{"compound": "anatase TiO2", "space_group": "I41/amd, No. 141", "system": "Y_Ti defect, charge 0, spin 1/2, about C2v symmetry, nucleus: O with 3 Ti at 1.91 to 2.00 Å, 2.67 Å from the atom with the most spin, mean of 4 alike", "method": "PBEsol on HSE06 geometries", "remark": "a lower, rearranged state exists", "¹⁷O A_iso [MHz]": -7.69, "¹⁷O anisotropic hfi parameter (A∥ − a)/2 [MHz]": -10.2, "net spin within the atom's Voronoi cell [electrons]": 0.064}
{"compound": "H-covered diamond(110)", "system": "reaction CH3(g) + H* → CH4(g) (abstraction by a radical) at a surface C atom, 1.07 nm² cell", "method": "ωB97M-V//r2SCAN+rVV10", "remark": "r2SCAN+rVV10 missed its lab check on barriers", "forward reaction barrier from the adsorbed state [eV]": 0.55, "transition-state energy relative to the separated reactants [eV]": 0.40, "reverse barrier from the adsorbed products [eV]": 0.96, "ΔE‡_overall, largest rise from any state to a subsequent one, desorption step included [eV]": 0.55}
{"compound": "the reaction AlH3(N(CH3)3)* → AlH2(N(CH3)3)* + H* on Al-terminated θ-CuAl2(001) precovered with 2.2 hfac per nm²", "system": "1.83 nm² cell, hfac: hexafluoroacetylacetonate", "method": "optB88-vdW//rev-vdW-DF2", "remark": "the same calculation in rev-vdW-DF2 missed its lab check on clean surfaces' barriers; the layer has a lower arrangement that the search missed; counts from the reactant's rearranged layer; the top may be too high, as its layer is in a higher form than the reactant's; the search may have missed a lower arrangement of the layer; the clean surface's cell may differ in width", "TS energy shift, covered minus clean surface, gas-referenced [eV]": -0.63}
{"compound": "2H-AlN", "system": "C_N-Y_Al, charge 0, spin 1/2, about C3v symmetry, nucleus: Al with 3 N at 1.88 to 1.89 Å and 1 C at 1.94 Å, 1.94 Å from the atom with the most spin, mean of 3 alike", "method": "r2SCAN on HSE06 geometries", "remark": "the isotropic part lacks core polarization", "isotropic hyperfine parameter a for ²⁷Al [MHz]": -31.3, "²⁷Al dipolar hyperfine coupling b (A∥ = a_iso + 2b) [MHz]": 1.03}
{"compound": "β-Si3N4(0001) covered with NH2 (6.0 nm⁻²) and NH (6.0 nm⁻²)", "system": "band of the rock of NH2 bonded to Hf (one mode per cell) at the reacting site before the step N-H* + N-Hf(NH2)3* → (N)2Hf(NH2)2* + NH3 (earlier: HfCl4 binds at N-H and loses Cl as HCl, then NH3 replaces the grafted group's Cl with NH2, releasing HCl (three times)), 1.5 nm² cell", "method": "rev-vdW-DF2", "remark": "not checked against measurements; less sure, as it couples to atoms that were held", "IR intensity per cell with the field normal to the surface [km/mol]": 12}
{"compound": "amorphous GeO2", "system": "one HF molecule, at one cell's bottleneck, centred 1.33 Å from the nearest atom of the undisturbed glass, closest contact H to O 1.31 Å, at the transition state", "method": "r2SCAN+rVV10", "remark": "a learned potential made the glass; the gas reacts beyond the saddle; one of the path's saddles is unconfirmed, so the barrier may be too low", "highest harmonic frequency of the guest (host atoms fixed) [1/cm]": 1980, "rigid-host harmonic frequency ω of guest mode 2 (in descending order of frequency) [1/cm]": 1210, "rigid-host harmonic frequency ω of guest mode 3 (in descending order of frequency) [1/cm]": 1020, "4th highest harmonic frequency of the guest (host atoms fixed) [1/cm]": 450, "5th highest harmonic frequency of the guest (host atoms fixed) [1/cm]": 250}
{"compound": "a-InZnO (In:Zn = 1:5)", "system": "Zn atom (bonded to 4 O; 3.87 Å from the defect) at interstitial H (charge -1; as a hydroxyl; nearest metals Zn at 2.4 Å, Zn at 2.4 Å, Zn at 2.4 Å, Zn at 2.6 Å and Zn at 2.7 Å)", "method": "LAK on r2SCAN geometries", "remark": "such values missed their lab check; a learned potential made the glass; metals trap two of the electrons, and in HSE06 such forms are almost never as stable as charge +1; includes a lasting rearrangement of the glass", "⁶⁷Zn quadrupolar coupling constant C_Q [MHz]": 21.2}
{"compound": "CH3CH2OH* dissociation to CH3CH2O* + H* on CO/Mo(110) with 10.7 CO species/nm²", "system": "1.12 nm² cell", "method": "r2SCAN+rVV10//rev-vdW-DF2", "remark": "not checked against measurements", "surface reaction energy ΔE, each adsorbate in its own cell [eV]": -1.19}
{"compound": "freestanding (001)-oriented antipolar Pbca ZrO2 thin film with a thickness of 6 cation layers", "system": "indexed on a 10.1 × 5.3 × 5.1 Å cell, bare, doped with 1 Al for Zr and 1 interstitial H per 53 Å² cell, dopants in the middle layers", "method": "r2SCAN+rVV10", "remark": "not checked against measurements; includes a lasting rearrangement of the host; includes a rearrangement of a face", "reaction energy for Al doping that consumes corundum and H2O and yields monoclinic ZrO2 [eV per Al]": 0.940, "magnitude of the doping-induced change in the vacuum-level step [eV]": 1.07}
{"compound": "α-cristobalite SiO2(101) with 2.4 OSiMe3 and 2.4 OH per nm²", "system": "S atom (in COS; bonded to C) of reacted COS (turned into C2H3OS (with CH3 from the slab, on Si)), coverage 0.61 per nm²", "method": "PBEsol ΔSCF on r2SCAN+rVV10 geometries", "remark": "its lab check passed, but had no case like this; one of several forms of this termination; other products may be lower", "EB(S 2p3/2) (adsorbate-free surface E_vac = 0, calibrated to one experimental line) [eV]": 167.20}
{"compound": "reaction (CH3)2NNH2* → N(CH3)2* + NH2* on Rh(111) precovered with 1.9 (MeCp) per nm²", "system": "1.57 nm² cell", "method": "optB88-vdW//rev-vdW-DF2", "remark": "the same calculation in rev-vdW-DF2 missed its lab check on clean surfaces' barriers; the clean surface's cell may differ in width", "TS energy shift, covered minus clean surface, gas-referenced [eV]": 0.38}
{"compound": "oxidation of the Ge-Ge bond in the GeH(GeH3)2-GeH3 cluster (a model for germanium) by H2O2 in the presence of NH3 in aqueous medium", "system": "3 further explicit waters, etchant at 1 mol/L, its parts already together, one-step oxidation", "method": "ωB97M-V/SMD//B3LYP-D4", "remark": "this method missed its lab check", "electronic complexation energy (reactant complex minus separated reactants) [kJ mol⁻¹]": -32.0, "electronic energy of the transition state relative to the separated reactants (2 Ge-O bonds form, Ge-Ge breaks and O-O breaks) [kJ/mol]": 86.0, "electronic energy ΔE of the product complex referenced to the free reactants [kJ mol⁻¹]": -375.4}
{"compound": "Sc2O3 (bixbyite), (111) surface, no adsorbates", "system": "reaction Sc(CF3COO)2* + CF3COOH(g) → Sc(CF3COO)3* + H* (on O) at a top Sc atom (originally bonded to 5 O), 1.67 nm² cell", "method": "ωB97M-V//r2SCAN+rVV10", "remark": "not checked against measurements; a state may be metastable", "ΔE of ligand uptake [eV]": -2.47}
{"compound": "o-HfO2", "space_group": "Pca21, No. 29", "system": "La_Hf-La_Hf, charge -1, spin 1/2, about C1 symmetry, nucleus: O with 3 Hf at 2.13 to 2.23 Å and 1 O at 2.25 Å, with the most spin", "method": "HSE06", "remark": "this charge is never the stable one; the defect's images may have set the spin's place; the electron may be partly the host's own", "Np↑ − Np↓ in the atom's PAW sphere [electrons]": 0.453}
{"compound": "Hf substituting for Si close to the interface of SiO2 with the polar 4H-SiC surfaces", "system": "2.5 Å into the amorphous SiO2 from interface 2, the C face, (000-1), of 4H-SiC against SiO2, at a site bonded to 1 C + 3 O", "method": "r2SCAN", "remark": "one site in one model; shallow levels aren't counted; includes a wider rearrangement of the stack; its rebonding leaves an atom further out short of a bond", "trap charge state in equilibrium with EF at Ev of 4H-SiC [e]": 1, "stable charge state for EF at the 4H-SiC conduction band minimum [e]": -2}
{"compound": "clean C54 TiSi2(001) surface", "system": "Cl atom (in CH3AlCl2; bonded to Al, and to Ti of the surface; one of 2 alike) of reacted AlMeCl2 (inserted into a surface bond), coverage 0.64 per nm²", "method": "r2SCAN ΔSCF on r2SCAN+rVV10 geometries", "remark": "not checked against measurements; the thin slab distorts; the surface is metastable, as it has a lower form; other products may be lower", "core-level Cl 2p3/2 binding-energy shift (relative to Cl bonded to Al in gaseous AlMeCl2, after adding the adsorbate-free surface's work function) [eV]": -2.94, "initial-state part of the Cl 2p3/2 shift (relative to Cl bonded to Al in gaseous AlMeCl2, after adding the adsorbate-free surface's work function) [eV]": -0.17, "final-state (screening) part of the Cl 2p3/2 shift (relative to Cl bonded to Al in gaseous AlMeCl2, after adding the adsorbate-free surface's work function) [eV]": -2.77}
{"compound": "non-crystalline In–Ga–Zn oxide with [In]:[Ga]:[Zn] = 2:1:2", "system": "O atom (neighbours Ga at 1.84 Å (which has 4 O), Zn at 2.02 Å (5 O), Zn at 2.04 Å (4 O); 2.44 Å from the defect) at interstitial H (charge -1; as H on metal; nearest metals Zn at 1.7 Å, Ga at 2.0 Å, Zn at 2.0 Å, Ga at 3.1 Å and Zn at 3.2 Å)", "method": "HSE06 on r2SCAN geometries", "remark": "such values missed their lab check; a learned potential made the glass; usually not the lowest form at this charge", "¹⁷O quadrupole coupling C_Q (eQV_zz/h) [MHz]": 4.95, "asymmetry ηQ of the quadrupole coupling tensor": 0.07}
{"compound": "zinc-blende InP", "space_group": "F-43m, No. 216", "system": "O_P-V_In, charge -1, spin 1/2, about Cs symmetry, nucleus: In with 4 P at 2.55 to 2.57 Å, 2.55 Å from the atom with the most spin", "method": "PBEsol on HSE06 geometries", "remark": "the isotropic part lacks core polarization", "isotropic hyperfine coupling constant a_iso for ¹¹⁵In [MHz]": -71.8, "axial hyperfine parameter b for indium-115 (with A∥ = a + 2b) [MHz]": -1.40}
{"compound": "sublimation 1/2 In2(C4H7O3)2(Me)4(s) → InC6H13O3(g) (C4H7O3 has SMILES COC(=O)C(C)[O-])", "system": "molecular crystal, space group P1, 1 formula unit per primitive cell", "method": "rev-vdW-DF2", "remark": "this method missed its lab check on differences between like compounds", "zero-point contribution to ΔH_sub [kJ mol⁻¹]": -4.1}
{"compound": "non-crystalline In–Ga–Zn oxide with [In]:[Ga]:[Zn] = 1:3:6", "system": "O atom (neighbours Zn at 1.95 Å (which has 4 O), Zn at 1.97 Å (4 O), In at 2.14 Å (5 O), In at 2.28 Å (4 O); 3.15 Å from the defect) at an O vacancy (charge 0; the missing O was bonded to 3 In and 1 Zn; nearest metals In at 2.0 Å, Zn at 2.4 Å, In at 2.5 Å, In at 2.5 Å and In at 3.0 Å)", "method": "r2SCAN with half a core hole", "remark": "such values missed their lab check; a learned potential made the glass; it may ionize in a larger cell", "ΔE_onset (O K-edge XAS, relative to the same atom without the defect) [eV]": -1.12, "O K-edge XANES centroid shift (same atom, with defect minus without) [eV]": -0.13}
{"compound": "amorphous In-Ga-Zn oxide (In:Ga:Zn = 10:1:1)", "system": "O atom (neighbours In at 2.09 Å (which has 5 O), In at 2.13 Å (4 O), In at 2.14 Å (5 O), In at 2.43 Å (7 O); 2.78 Å from the defect) at an O vacancy (charge +1; the missing O was bonded to 2 In and 1 Ga; nearest metals In at 1.8 Å, In at 2.2 Å, Ga at 2.8 Å, In at 3.2 Å and In at 3.5 Å)", "method": "HSE06 on r2SCAN geometries", "remark": "not checked against measurements; a learned potential made the glass; it may ionize in a larger cell; this form is never the stable one in HSE06", "Fermi contact coupling A_iso of ¹⁷O [MHz]": -68.0, "principal value of A(¹⁷O) with the smallest magnitude [MHz]": -55.4, "intermediate-magnitude principal value of the ¹⁷O hyperfine tensor [MHz]": -55.9, "oxygen-17 principal hyperfine parameter A of largest magnitude [MHz]": -92.6}
{"compound": "cubic BAs", "system": "Sb_B defect, in its lowest form at each charge", "method": "HSE06", "remark": "not checked against measurements", "one third of the trace of the isotropic elastic dipole tensor, Tr(P)/3, in the +1 charge state with the Fermi energy at the valence-band edge (positive if the defect expands the lattice) [eV]": 22.8}
{"compound": "4H-SiC", "space_group": "P63mc, No. 186", "system": "F_C defect, 4H polytype, hexagonal (h) C site, charge -1, F relaxed off the site", "method": "PBEsol (partly with r2SCAN force constants) + T-matrix", "remark": "not checked against measurements; the defect's scattering is probably a little low; a charged defect's resonance can depend on the cell's size; from a small supercell, whose images affect the defect strongly", "frequency of the lowest phonon-scattering resonance, sharp or broad, determined from scattering phase shifts [THz]": 4.4}
{"compound": "ordered Hf0.5Zr0.5O2", "space_group": "Pc, No. 7", "system": "Sc_Hf defect, polar orthorhombic phase, Hf and Zr in alternate (001) planes, charge +1, spin 1, about C1 symmetry, nucleus: Sc with 7 O at 2.08 to 2.25 Å, part of the defect, 2.15 Å from the atom with the most spin", "method": "HSE06", "remark": "transition-metal guests' couplings missed their lab check; a lower, rearranged state exists", "⁴⁵Sc isotropic hfc constant [MHz]": -12.2, "⁴⁵Sc dipolar hyperfine coupling constant T (A∥ = a_iso + 2T) [MHz]": 0.41}
{"compound": "ordered Ga0.875Al0.125As", "space_group": "F-43m, No. 216", "system": "I_As defect, an ordered alloy, on the 16e site with 1 Al + 3 Ga neighbours at a mean 2.45 Å, with the pure elements as reservoirs", "method": "r2SCAN with HSE06 band edges", "remark": "not checked against measurements", "defect formation energy with EF halfway between the VBM and CBM [eV]": 1.90, "energetically most favorable charge state, Fermi level halfway between VBM and CBM [e]": 2}
{"compound": "reaction Sc(Me-amd)2* + H* → Sc(Me-amd)* + HMe-amd* on Sc/Si-terminated ScSi(010) (axes c < a < b)", "system": "HMe-amd: N,N'-dimethylacetamidine, Me-amd: N,N'-dimethylacetamidinate", "method": "harmonic transition-state theory on rev-vdW-DF2", "remark": "this method missed its lab check on barriers; the saddle is only one stage's, and another may be higher; DFT didn't follow the whole path", "200 °C forward rate constant per site at unit coverages, log10(k/s⁻¹)": -18.9, "300 °C forward rate constant per site at unit coverages, log10(k/s⁻¹)": -13.3, "400 °C forward rate constant per site at unit coverages, log10(k/s⁻¹)": -9.4, "log10 of the site-normalized backward rate constant in s⁻¹ at unit coverages, 300 °C": 10.1}
{"compound": "(OH + H)/Si(100)-(2×1) (one pair per dimer, all OH on one side of the row)", "system": "surface O atom (bonded to H and Si, and to Ta of the adsorbate; donating an H bond to O; 0.1 Å below the adsorbate-free surface's top heavy atom) beside intact adsorbed TaF5, coverage 0.85 per nm²", "method": "r2SCAN+rVV10", "remark": "the surface is metastable, as it has a lower form", "internuclear distance of the oxygen-hydrogen bond [Å]": 0.99, "internuclear distance of the oxygen-silicon bond [Å]": 1.74, "bond length between surface O and adsorbate Ta [Å]": 2.16, "H···acceptor distance of the hydrogen bond donated to O [Å]": 1.83}
{"compound": "a-GaZnO (Ga:Zn = 2:1)", "system": "O atom (bonded to 2 Ga; to 3 Ga without the defect; 3.10 Å from the defect) at interstitial H (charge -1; as H on metal; nearest metals Ga at 1.6 Å, Zn at 2.1 Å, Ga at 2.3 Å, Ga at 2.9 Å and Ga at 3.1 Å)", "method": "r2SCAN", "remark": "not checked against measurements; a learned potential made the glass; usually not the lowest form at this charge; includes a lasting rearrangement of the glass; without the cell's charged background, about 0.2 eV higher per unit of positive charge; with the core hole its sign may differ", "initial-state ΔBE(O 1s) vs. the O mean in the defect-free film [eV]": -0.23, "initial-state O 1s core-level shift (CLS) from the same atom's binding energy in the pristine structure [eV]": -0.63}
{"compound": "C-substituted BAs (F-43m, As-site dopant fraction 6.25%, dopant concentration 2.3×10²¹ cm⁻³)", "system": "periodic array of neutral dopants, at the undoped r2SCAN lattice, no spin-orbit coupling", "method": "TASK on r2SCAN geometries", "remark": "not checked against measurements", "EV − EF (undoped host with the same number of holes in jellium) [eV]": 0.667}
{"compound": "CH3C(CH2)OH* dissociating to CH3C(CH)OH* + H* on Al/Cu-terminated η2-CuAl(001) (b < c < a)", "method": "optB88-vdW//rev-vdW-DF2", "remark": "the same calculation in rev-vdW-DF2 missed its lab check", "reaction barrier measured from the adsorbed reactant [eV]": 1.58, "ETS relative to the gas-phase reactant [eV]": -0.28}
{"compound": "non-crystalline In–Ga–Zn oxide with [In]:[Ga]:[Zn] = 1:1:4", "system": "Zn atom (with a share of the trapped electrons; neighbours O at 1.95, 2.03 and 2.05 Å; nearest metal Ga at 2.41 Å; 2.92 Å from the defect) at an O vacancy holding one H (charge -1; as H on metal; the missing O was bonded to 2 Ga and 2 Zn; nearest metals Zn at 1.3 Å, Ga at 1.9 Å, Ga at 2.4 Å, Zn at 2.5 Å and Zn at 2.9 Å)", "method": "r2SCAN", "remark": "such values missed their lab check; a learned potential made the glass; metals trap two of the electrons, and in HSE06 such forms are almost never as stable as charge +1", "⁶⁷Zn quadrupolar coupling constant C_Q [MHz]": 25.4, "asymmetry ηQ of the quadrupole coupling tensor": 0.32}
{"compound": "aqueous cleavage of the Si-Si bond of Si(OH)3-SiH2PH2 (a cluster model of phosphorus-doped silicon) by F⁻", "system": "3 further explicit waters, etchant at 1 mol/L, associative path", "method": "ωB97M-V/C-PCM//B3LYP-D4", "remark": "this method missed its lab check; the change with temperature is unreliable", "log10(k_Eyring/s⁻¹) per bond at 80 °C with 1 mol/L etchant": 6.3}